Relaxed structures from a DFT study of these cases:
- C on O's site with added H near the interface of amorphous HfO2 on amorphous In3GaZn2O8
- C on O's site near the interface of amorphous HfO2 on amorphous In3GaZn2O8

They can include metastable forms and reference structures, such as a clean host or a free molecule. Learned potentials proposed many of the starting structures, and made any amorphous part.

A periodic cell (CGa10Hf40In30O159Zn20, charge +2), relaxed in r2SCAN:
260
Lattice="11 0 0 0 11 0 0 0 26.6804" pbc="T T T"
O 4.316 5.773 0.332
In 1.716 9.295 0.292
O 5.087 0.013 0.524
O 3.464 8.289 0.739
Ga 0.829 4.114 0.762
O 10.493 5.416 0.895
In 9.625 1.851 0.985
Zn 5.081 1.894 1.08
O 0.398 7.811 1.141
O 6.977 5.328 1.441
Zn 6.905 7.429 1.442
O 7.419 9.661 1.492
O 8.854 7.359 1.607
In 9.621 9.405 1.824
O 0.572 2.643 1.922
O 0.709 10.23 1.936
O 1.929 5.062 2.014
In 4.85 9.522 1.989
In 1.864 0.979 2.054
In 3.658 6.512 2.134
Zn 7.23 0.419 2.302
In 8.87 5.267 2.319
O 3.567 2.184 2.39
Ga 0.732 6.481 2.416
O 9.24 0.413 2.504
Zn 5.943 4.115 2.486
O 6.396 2.262 2.553
O 9.118 3.202 2.745
O 5.378 7.62 2.77
O 3.139 10.436 2.969
Zn 3.023 3.799 3.308
O 2.119 7.347 3.309
O 4.593 5.017 3.474
O 5.81 10.704 3.549
O 10.516 5.883 3.661
In 1.564 9.258 3.744
Zn 4.316 0.916 3.784
O 10.291 9.081 3.91
Zn 7.773 2.4 3.981
In 10.981 3.426 3.955
O 0.711 1.287 4.228
O 7.892 5.593 4.225
In 9.981 0.124 4.541
In 5.794 6.558 4.651
In 9.257 7.354 4.662
O 1.861 3.854 4.836
O 7.303 8.067 4.859
O 8.039 0.665 4.969
In 6.679 9.92 5.314
O 3.559 1.422 5.429
O 9.774 3.607 5.617
O 7.058 3.04 5.684
O 3.879 6.861 5.698
Ga 8.068 4.614 5.835
O 1.889 9.177 5.798
In 1.587 1.357 6.174
In 2.65 5.221 6.21
O 6.306 5.455 6.338
O 4.759 9.712 6.282
O 10.772 0.049 6.514
O 9.894 7.936 6.546
Ga 3.429 8.429 6.517
Ga 4.28 0.427 6.808
Zn 5.487 3.521 6.803
In 7.632 1.379 7.001
Zn 0.336 9.146 6.953
O 7.5 10.296 7.199
O 5.576 1.528 7.438
O 8.804 5.294 7.421
O 0.978 5.509 7.362
O 3.831 4.146 7.486
In 10.553 3.945 7.622
O 2.744 0.398 7.795
O 0.888 2.298 7.933
Ga 9.088 7.053 7.898
O 9.115 2.276 8.09
Zn 6.438 5.978 8.15
O 3.018 8.1 8.323
In 10.39 0.534 8.537
O 6.4 3.999 8.744
O 7.502 7.527 8.729
O 0.589 9.679 8.863
Zn 1.235 6.409 9.005
In 7.067 9.646 9.098
O 10.319 6.993 9.262
In 2.69 9.979 9.345
Zn 2.135 2.023 9.406
Zn 5.42 1.193 9.454
In 4.425 4.333 9.523
O 4.91 10.263 9.549
O 7.302 1.035 9.628
In 8.085 3.338 9.714
O 9.134 9.951 9.72
O 10.14 4.23 9.765
O 5.333 6.297 9.83
O 4.037 2.375 9.945
O 2.687 5.426 10.09
In 3.595 7.312 10.241
Ga 10.565 8.716 10.231
O 10.519 1.147 10.489
O 1.311 7.621 10.652
O 2.369 0.43 10.764
Ga 9.825 5.865 10.796
In 7.006 6.998 11.046
O 8.048 5.202 11.083
O 6.614 9.016 11.122
In 8.587 0.539 11.179
O 1.7 2.901 11.214
O 9.172 7.591 11.392
O 3.478 8.924 11.514
Ga 5.061 9.947 11.533
In 10.641 2.99 11.578
O 8.548 2.654 11.678
Zn 0.799 0.315 11.841
In 3.614 1.857 11.989
In 2.099 4.754 12.034
O 0.025 9.539 12
O 5.402 0.691 12.119
O 10.943 5.164 12.157
O 4.137 3.983 12.278
In 1.611 8.166 12.661
Zn 7.891 4.236 12.813
O 5.852 6.533 12.812
O 8.233 10.636 12.978
O 10.851 1.445 13.137
In 9.373 8.747 13.112
O 2.867 6.382 13.286
Ga 4.606 5.349 13.377
O 5.191 9.718 13.611
O 2.687 0.988 13.668
O 6.516 2.185 13.846
O 10.918 7.388 13.805
O 1.304 3.875 13.945
Hf 6.556 0.187 14.049
C 6.503 3.435 13.955
Zn 5.99 7.984 14.044
O 9.161 4.693 14.329
Zn 3.418 10.293 14.332
Hf 0.023 5.485 14.356
O 7.879 8.189 14.36
O 2.275 8.681 14.607
Zn 9.739 0.781 14.655
Hf 1.177 2 14.695
O 4.38 5.33 15.231
O 8.097 0.358 15.428
O 0.409 10.952 15.4
Zn 8.426 6.83 15.499
Hf 3.106 7.043 15.491
O 10.343 2.541 15.58
O 4.921 7.972 15.705
O 4.716 2.366 15.935
O 1.508 5.833 15.89
Hf 5.713 4.017 16.091
O 5.8 10.825 16.142
O 7.184 5.481 16.227
O 10.023 5.97 16.246
O 3.033 10.539 16.258
O 2.189 2.223 16.419
O 7.434 2.808 16.442
Hf 9.136 3.947 16.38
Hf 1.222 9.762 16.722
Hf 4.176 0.926 17.066
O 7.579 7.879 17.131
Hf 5.793 8.968 17.197
Hf 7.739 0.944 17.306
O 2.428 7.85 17.33
O 10.729 8.296 17.405
Hf 0.58 6.414 17.648
O 10.96 4.115 17.66
O 9.443 10.683 17.717
Hf 1.784 3.317 17.971
O 5.612 4.469 18.219
Hf 7.031 6.068 18.198
O 9.181 2.061 18.322
O 8.495 4.672 18.254
O 5.922 1.294 18.414
Hf 8.986 8.818 18.393
O 5.267 7.423 18.452
O 4.435 9.997 18.486
O 7.172 10.025 18.531
O 1.259 10.73 18.492
O 3.411 2.108 18.703
O 2.095 5.197 18.722
O 0.858 2.117 19.233
Hf 10.404 0.575 19.304
Hf 3.556 8.198 19.421
Hf 9.892 3.699 19.484
O 10.615 5.964 19.512
O 8.218 7.182 19.508
Hf 5.248 2.968 19.567
O 1.485 7.789 19.815
Hf 2.459 0.771 20.131
O 9.961 9.495 20.054
Hf 5.881 10.698 20.061
O 6.883 2.738 20.537
Hf 1.464 5.822 20.649
O 3.614 6.591 20.644
O 4.537 1.12 20.738
O 9.767 1.972 20.771
O 8.643 4.608 20.764
O 2.703 9.809 20.759
O 5.033 9.064 20.903
O 0.619 0.233 21.049
O 0.405 4.044 21.034
Hf 9.249 6.437 21.146
O 4.344 3.815 21.151
Hf 0.685 9.128 21.246
O 7.317 10.743 21.383
O 2.292 2.014 21.733
O 0.063 7.039 21.911
Hf 0.28 2.208 22.123
O 8.028 7.701 22.132
Hf 7.499 3.653 22.159
Hf 4.332 5.604 22.3
O 6.359 5.346 22.366
O 2.205 5.689 22.536
Hf 3.877 9.215 22.633
Hf 4.146 2.22 22.699
Hf 8.201 9.62 22.692
O 1.951 8.622 22.846
O 10.211 9.461 22.831
O 4.192 0.109 23.13
O 8.771 5.375 23.12
O 6.186 2.446 23.28
O 8.918 2.666 23.337
O 4.778 7.458 23.291
O 3.995 4.103 23.637
O 0.592 0.729 23.753
O 0.447 3.312 23.838
Hf 7.225 6.687 23.841
Hf 1.313 6.921 23.849
O 7.247 8.743 24.273
O 8.613 10.991 24.278
O 3.217 1.895 24.585
Hf 9.734 4.241 24.592
Hf 7.516 1.756 24.735
Hf 10.496 10.296 24.733
O 6.124 0.253 24.938
O 10.893 5.964 24.908
O 3.728 9.26 24.874
O 5.719 5.835 24.991
O 2.789 6.345 25.034
Hf 4.12 0.173 25.297
Hf 1.173 1.927 25.305
O 0.576 8.546 25.262
O 8.032 3.574 25.523
O 8.364 6.361 25.517
Hf 3.853 4.339 25.62
Hf 4.452 7.43 25.628
Hf 7.258 9.937 26.11
O 10.849 0.594 26.243
O 10.589 3.139 26.212
O 9.273 9.196 26.236
O 5.297 3.166 26.345
O 2.156 3.556 26.297
Zn 6.737 4.751 26.312
Hf 10.01 7.163 26.376
O 2.387 0.358 26.533
O 6.04 8.307 26.556
O 7.917 1.004 26.675

A periodic cell (CGa10Hf40In30O159Zn20, charge +2, net moment 2 μB), relaxed in r2SCAN:
260
Lattice="11 0 0 0 11 0 0 0 26.6804" pbc="T T T"
O 7.923 0.958 0.006
O 4.346 5.72 0.344
In 1.748 9.253 0.279
O 5.085 0.001 0.543
Ga 0.854 4.082 0.761
O 3.489 8.246 0.759
O 10.541 5.401 0.927
In 9.644 1.827 0.966
Zn 5.087 1.883 1.074
O 0.433 7.785 1.149
Zn 6.934 7.397 1.434
O 6.995 5.3 1.453
O 7.454 9.631 1.488
O 8.883 7.343 1.596
In 9.65 9.403 1.819
O 0.594 2.612 1.921
O 0.746 10.203 1.937
In 1.896 0.95 2.03
O 1.954 5.023 2.041
In 4.884 9.498 1.985
In 3.684 6.485 2.133
Zn 7.242 0.409 2.228
In 8.897 5.276 2.322
O 3.586 2.162 2.399
Ga 0.759 6.455 2.421
O 9.259 0.417 2.52
O 6.411 2.26 2.538
Zn 5.945 4.116 2.517
O 9.149 3.21 2.748
O 5.414 7.599 2.784
O 3.177 10.413 2.984
Zn 3.034 3.767 3.314
O 2.149 7.305 3.348
O 4.595 5.008 3.528
O 5.861 10.693 3.557
O 10.546 5.893 3.686
In 1.601 9.233 3.745
Zn 4.349 0.887 3.783
Zn 7.81 2.349 3.926
In 10.987 3.424 3.942
O 10.328 9.106 3.907
O 0.756 1.311 4.246
O 7.927 5.67 4.204
In 10.046 0.141 4.567
In 5.832 6.615 4.662
In 9.308 7.392 4.688
O 1.867 3.803 4.872
O 8.107 0.687 5.009
O 7.347 8.105 4.968
O 3.655 1.482 5.43
In 6.723 9.976 5.355
O 7.123 3.079 5.602
O 9.823 3.681 5.642
Ga 8.126 4.667 5.786
O 3.933 6.938 5.762
O 1.927 9.223 5.81
In 2.656 5.301 6.118
In 1.667 1.573 6.168
O 6.339 5.457 6.305
O 4.803 9.781 6.374
Zn 5.49 3.545 6.544
O 9.984 8.136 6.519
O 10.835 0.224 6.578
Ga 3.459 8.511 6.56
Ga 4.331 0.516 6.853
In 7.691 1.496 7
Zn 0.406 9.356 6.99
O 3.834 4.065 7.263
O 8.871 5.515 7.309
O 1.016 5.677 7.292
O 7.483 10.432 7.26
O 5.626 1.643 7.472
In 10.577 4.123 7.636
O 2.77 0.516 7.805
Ga 9.201 7.246 7.866
O 0.947 2.487 7.969
O 9.151 2.396 8.11
Zn 6.684 6.052 8.081
O 2.984 8.208 8.393
In 10.48 0.758 8.602
O 6.571 4.086 8.676
O 7.613 7.676 8.701
Zn 1.408 6.845 8.751
O 0.602 9.796 8.958
In 7.043 9.748 9.129
In 4.575 4.442 9.193
O 10.447 7.191 9.252
Zn 2.183 2.261 9.439
In 2.736 10.134 9.397
Zn 5.461 1.417 9.488
O 4.945 10.5 9.612
O 10.103 4.409 9.742
O 2.898 5.512 9.735
O 5.445 6.428 9.658
O 9.075 10.177 9.74
O 7.324 1.29 9.825
In 8.149 3.371 9.815
O 4.083 2.619 10.048
Ga 10.371 8.892 10.184
In 3.77 7.389 10.357
O 10.524 1.343 10.579
O 2.321 0.673 10.72
Ga 9.704 5.963 10.748
O 1.527 7.316 10.813
In 6.929 7.067 11.086
O 6.537 9.094 11.121
O 7.948 5.275 11.176
In 8.619 0.652 11.334
O 1.762 3.182 11.327
O 9.09 7.706 11.273
In 1.708 5.231 11.397
O 3.4 9.157 11.415
Ga 5.056 10.127 11.586
Zn 0.799 0.31 11.829
O 8.611 2.766 11.86
O 0.007 9.517 11.898
In 3.524 1.948 12.038
In 10.711 3.03 11.991
O 10.74 5.265 12.173
O 5.378 0.882 12.275
O 5.169 6.855 12.438
O 4.781 3.837 12.668
In 1.528 8.207 12.698
Zn 7.839 4.228 12.92
In 9.232 8.731 13.098
O 8.168 10.63 13.069
O 10.742 1.24 13.193
O 2.47 6.139 13.171
Ga 4.226 5.556 13.302
C 5.934 3.776 13.354
O 2.5 0.932 13.583
O 5.118 9.82 13.62
O 10.814 7.485 13.809
O 7.698 7.617 13.926
Zn 5.841 8.038 13.935
O 0.836 3.691 13.97
Hf 6.259 0.388 14.26
O 9.079 4.592 14.365
Hf 10.981 5.533 14.351
Zn 3.31 10.34 14.392
O 2.387 8.598 14.562
Zn 9.624 0.508 14.681
Hf 1.012 1.855 14.804
O 5.081 1.881 15.113
O 4.28 5.347 15.121
O 0.367 10.799 15.418
O 7.933 0.295 15.463
Zn 8.198 6.675 15.494
Hf 3.125 7.076 15.649
O 10.202 2.24 15.707
O 4.956 7.955 15.671
Hf 5.677 3.859 15.776
O 1.461 5.889 15.835
O 5.651 10.697 16.137
O 2.349 2.334 16.246
O 9.945 5.923 16.183
O 7.383 2.76 16.323
O 6.899 5.384 16.31
O 2.956 10.68 16.314
Hf 9.149 3.826 16.363
Hf 1.223 9.731 16.841
Hf 4.239 1.132 16.888
O 7.63 7.906 17.03
Hf 5.806 8.926 17.227
O 4.574 3.375 17.325
Hf 7.759 0.921 17.363
O 2.48 7.914 17.365
O 10.743 8.224 17.424
O 0.053 4.066 17.539
Hf 0.485 6.291 17.626
O 9.477 10.674 17.703
Hf 1.948 3.292 17.932
O 8.589 4.643 18.157
O 5.898 1.262 18.31
O 9.129 2.062 18.334
Hf 7.052 6 18.305
O 5.254 7.386 18.415
Hf 8.994 8.796 18.374
O 4.466 9.926 18.531
O 7.192 10.028 18.507
O 1.212 10.683 18.564
O 3.298 1.867 18.698
O 2.09 5.18 18.677
O 0.805 2.146 19.147
Hf 10.394 0.567 19.328
O 5.931 4.794 19.269
Hf 9.989 3.676 19.441
Hf 5.203 2.989 19.463
O 10.626 5.871 19.495
O 8.284 7.171 19.492
Hf 3.598 8.179 19.451
O 1.496 7.755 19.827
O 9.961 9.474 20.043
Hf 5.861 10.714 20.057
Hf 2.448 0.699 20.164
O 6.785 2.43 20.52
Hf 1.499 5.801 20.645
O 3.618 6.532 20.625
O 4.48 1.041 20.75
O 8.638 4.52 20.694
O 9.756 1.977 20.766
O 2.69 9.753 20.794
O 5.039 9.036 20.921
O 0.429 4.015 21.044
O 0.576 0.206 21.065
O 4.265 3.69 21.143
Hf 9.259 6.346 21.159
Hf 0.674 9.081 21.246
O 7.312 10.637 21.381
O 2.262 1.955 21.759
O 0.073 6.978 21.887
Hf 7.491 3.466 22.012
Hf 0.268 2.18 22.134
O 8.015 7.618 22.11
Hf 4.389 5.501 22.222
O 6.403 5.189 22.393
O 2.247 5.645 22.53
Hf 3.882 9.148 22.644
Hf 4.14 2.162 22.678
Hf 8.193 9.532 22.693
O 10.205 9.392 22.837
O 1.947 8.567 22.859
O 4.186 0.047 23.146
O 8.852 5.348 23.076
O 6.186 2.359 23.272
O 8.901 2.612 23.313
O 4.778 7.368 23.279
O 4.026 4.063 23.627
O 0.587 0.689 23.757
O 0.438 3.275 23.847
Hf 7.264 6.575 23.821
Hf 1.353 6.855 23.848
O 7.264 8.639 24.287
O 8.606 10.922 24.285
O 3.219 1.855 24.587
Hf 9.717 4.22 24.58
Hf 7.513 1.714 24.718
Hf 10.504 10.25 24.724
O 6.135 0.188 24.947
O 10.937 5.91 24.924
O 3.748 9.203 24.889
O 5.762 5.795 25.015
O 2.809 6.296 25.066
Hf 4.131 0.131 25.292
Hf 1.176 1.896 25.298
O 0.59 8.501 25.268
O 8.048 3.511 25.531
O 8.429 6.252 25.499
Hf 3.869 4.297 25.602
Hf 4.489 7.373 25.617
Hf 7.287 9.882 26.093
O 10.852 0.561 26.239
O 10.605 3.124 26.219
O 9.297 9.149 26.235
O 5.319 3.121 26.322
O 2.18 3.514 26.303
Zn 6.752 4.684 26.333
Hf 10.052 7.126 26.37
O 2.396 0.315 26.532
O 6.045 8.285 26.584

A periodic cell (CGa10Hf40In30O159Zn20), relaxed in r2SCAN:
260
Lattice="11 0 0 0 11 0 0 0 26.6804" pbc="T T T"
O 4.333 5.732 0.324
In 1.725 9.249 0.262
O 5.066 0.004 0.518
Ga 0.836 4.081 0.744
O 3.471 8.254 0.735
O 10.514 5.396 0.908
In 9.627 1.827 0.958
Zn 5.09 1.873 1.076
O 0.398 7.79 1.127
O 7.008 5.295 1.435
Zn 6.913 7.39 1.42
O 7.424 9.648 1.479
O 8.858 7.339 1.581
In 9.632 9.384 1.805
O 0.591 2.608 1.91
O 0.727 10.206 1.92
In 1.895 0.951 1.993
O 1.945 5.041 1.991
In 4.878 9.501 1.963
In 3.676 6.496 2.118
Zn 7.242 0.412 2.277
In 8.895 5.268 2.342
O 3.585 2.162 2.405
Ga 0.748 6.461 2.399
O 9.254 0.398 2.489
O 6.434 2.267 2.524
Zn 5.944 4.111 2.479
O 9.157 3.201 2.766
O 5.402 7.603 2.763
O 3.157 10.414 2.948
Zn 3.045 3.792 3.296
O 2.134 7.331 3.298
O 4.615 5.017 3.483
O 5.821 10.705 3.543
O 10.533 5.92 3.664
In 1.581 9.243 3.731
Zn 4.292 0.871 3.809
O 10.304 9.093 3.901
Zn 7.777 2.425 3.972
In 0.02 3.402 3.97
O 7.927 5.631 4.241
O 0.729 1.293 4.258
In 9.998 0.129 4.536
In 5.822 6.592 4.661
In 9.287 7.381 4.691
O 1.889 3.92 4.813
O 7.333 8.112 4.859
O 8.064 0.705 4.961
In 6.694 9.96 5.325
O 3.568 1.379 5.466
O 7.128 3.106 5.686
O 9.863 3.702 5.652
O 3.902 6.919 5.686
O 1.917 9.246 5.786
Ga 8.15 4.669 5.864
In 1.611 1.265 6.216
In 2.67 5.276 6.196
O 4.8 9.723 6.337
O 6.378 5.53 6.362
O 10.766 0.07 6.537
O 9.972 7.966 6.558
Ga 3.433 8.462 6.567
Zn 5.563 3.599 6.822
Ga 4.323 0.438 6.879
In 7.697 1.442 7.001
Zn 0.398 9.193 7.003
O 7.539 10.364 7.193
O 5.624 1.592 7.413
O 3.879 4.209 7.456
O 8.884 5.357 7.455
O 1.117 5.561 7.502
In 10.656 4.021 7.67
O 2.793 0.354 7.867
O 0.955 2.321 7.938
Ga 9.219 7.099 7.955
O 9.176 2.353 8.081
Zn 6.491 6.102 8.163
O 2.976 8.086 8.335
In 10.437 0.606 8.577
O 6.433 4.086 8.738
O 7.615 7.616 8.748
O 0.628 9.748 8.897
Zn 1.555 6.69 9.029
In 7.125 9.743 9.101
O 10.491 7.053 9.293
Zn 5.486 1.369 9.437
Zn 2.235 2.018 9.375
In 4.442 4.491 9.469
In 2.767 9.885 9.48
O 7.366 1.171 9.641
O 5.034 10.427 9.569
In 8.118 3.417 9.72
O 9.175 10.062 9.722
O 10.164 4.273 9.793
O 5.373 6.449 9.794
O 4.08 2.52 9.953
O 2.817 5.542 10.332
Ga 10.6 8.807 10.262
O 10.555 1.245 10.516
O 2.4 0.523 10.711
Ga 9.865 5.928 10.79
O 1.452 7.848 10.753
In 7.08 7.113 11.029
In 3.818 7.271 10.97
O 8.07 5.298 11.082
In 8.621 0.617 11.228
O 6.745 9.176 11.163
O 1.78 2.992 11.306
O 9.239 7.694 11.339
O 3.591 9.218 11.542
Ga 5.214 10.165 11.538
In 10.672 3.078 11.606
O 8.556 2.736 11.707
Zn 0.876 0.395 11.878
In 3.635 1.888 11.999
O 10.966 9.661 12.052
O 5.539 0.918 12.193
In 2.165 4.768 12.232
O 10.97 5.256 12.169
O 4.48 3.843 12.496
O 5.428 7.044 12.493
Zn 7.63 4.096 12.818
In 1.429 8.241 12.789
O 10.799 1.508 13.113
In 9.232 8.846 13.092
O 8.23 10.78 13.053
O 2.921 6.489 13.207
C 5.764 3.952 13.445
O 2.505 0.946 13.544
Ga 4.838 5.635 13.553
O 5.178 9.993 13.694
O 10.75 7.452 13.834
O 1.183 3.925 14.007
Zn 5.935 8.261 13.982
O 7.76 7.821 14.05
Hf 6.323 0.544 14.248
O 9.005 4.598 14.287
Hf 10.845 5.52 14.34
Zn 3.328 10.382 14.367
Zn 9.653 0.71 14.543
Hf 1.074 1.992 14.708
O 2.207 8.751 14.666
O 4.976 1.84 15.107
O 8.025 0.352 15.412
O 4.209 5.437 15.351
O 0.373 10.962 15.389
Zn 8.181 6.699 15.481
O 10.274 2.458 15.575
Hf 3.079 7.102 15.582
O 4.892 8.085 15.628
Hf 5.638 3.847 15.666
O 1.366 6 15.785
O 9.863 5.908 16.208
O 5.826 10.807 16.238
O 2.324 2.31 16.261
O 7.33 2.713 16.28
Hf 9.045 3.85 16.344
O 6.949 5.338 16.266
O 3.013 10.679 16.315
Hf 1.231 9.773 16.705
Hf 4.256 1.151 16.911
O 7.568 7.904 17.035
Hf 5.767 8.956 17.218
Hf 7.708 0.868 17.317
O 4.542 3.327 17.305
O 2.477 7.912 17.37
O 10.723 8.245 17.371
O 0.038 4.099 17.547
Hf 0.472 6.318 17.599
O 9.429 10.65 17.673
Hf 1.937 3.3 17.912
O 9.132 2.053 18.242
O 8.528 4.614 18.179
Hf 7.003 6 18.256
Hf 8.974 8.775 18.344
O 5.887 1.267 18.368
O 5.218 7.397 18.393
O 4.437 9.942 18.535
O 7.175 10.005 18.543
O 1.2 10.677 18.498
O 3.272 1.888 18.723
O 2.07 5.2 18.667
O 0.785 2.14 19.115
Hf 10.389 0.556 19.251
O 5.875 4.823 19.252
Hf 5.168 3.007 19.426
Hf 9.961 3.66 19.395
Hf 3.536 8.174 19.38
O 10.59 5.875 19.488
O 8.245 7.145 19.464
O 1.436 7.744 19.8
O 9.933 9.452 20.018
Hf 2.423 0.681 20.131
Hf 5.847 10.721 20.058
O 6.745 2.472 20.523
Hf 1.459 5.793 20.619
O 3.572 6.563 20.618
O 9.733 1.949 20.707
O 8.645 4.497 20.708
O 4.45 1.038 20.755
O 2.661 9.729 20.761
O 5.028 9.046 20.917
O 0.55 0.192 21.021
O 0.411 3.995 21.018
O 4.217 3.697 21.124
Hf 9.227 6.339 21.12
Hf 0.641 9.071 21.215
O 7.287 10.673 21.404
O 2.229 1.934 21.741
O 0.036 6.969 21.882
Hf 7.453 3.485 22.006
Hf 0.232 2.165 22.085
O 7.987 7.619 22.088
Hf 4.348 5.5 22.187
O 6.365 5.207 22.367
O 2.213 5.637 22.512
Hf 4.108 2.159 22.646
Hf 3.861 9.141 22.603
Hf 8.169 9.53 22.674
O 1.919 8.56 22.835
O 10.181 9.391 22.82
O 4.159 0.037 23.129
O 8.81 5.349 23.074
O 6.154 2.365 23.27
O 8.883 2.602 23.281
O 4.752 7.367 23.269
O 4.002 4.067 23.611
O 0.561 0.679 23.732
O 0.408 3.262 23.816
Hf 7.231 6.584 23.798
Hf 1.325 6.854 23.821
O 7.239 8.645 24.27
O 8.587 10.917 24.27
Hf 9.699 4.21 24.547
O 3.192 1.848 24.563
Hf 7.498 1.709 24.689
Hf 10.483 10.245 24.704
O 6.115 0.189 24.927
O 10.906 5.905 24.903
O 3.719 9.203 24.873
O 5.739 5.792 24.997
O 2.782 6.3 25.049
O 0.564 8.498 25.249
Hf 4.109 0.128 25.265
Hf 1.152 1.896 25.265
O 8.024 3.515 25.494
O 8.389 6.272 25.488
Hf 3.853 4.306 25.585
Hf 4.466 7.379 25.594
Hf 7.266 9.892 26.085
O 10.834 0.562 26.216
O 10.583 3.123 26.202
O 9.272 9.149 26.223
O 5.292 3.135 26.334
O 2.156 3.515 26.273
Zn 6.743 4.694 26.311
Hf 10.02 7.116 26.353
O 2.377 0.315 26.514
O 6.027 8.287 26.568
O 7.913 0.968 26.657
